Simulation summary

Compound; Theory; Ideal work of separation (W_sep) [J/m2]; Shortest nearest-neighbor distance across the interface [Å]; Interface dipole Δ [eV]
Fm-3m sodium fluoride (100)/F-43m YNiBi(100) interface; r²SCAN+rVV10; 0.389; 2.48; -2.57
Fm-3m BaF2(110) on Fm-3m PbSe(110), fit 2; r²SCAN+rVV10; 0.495; 2.74; -1.14